First-principles data

## CsRbAu2Te2Se4 (C2, No. 5)
HSE06 results
remark: doubtful: it includes the strain energy of another functional's geometry
energy of mixing from CsAuTeSe2 and RbAuTeSe2 in the C2/c structure: 2.296 meV/atom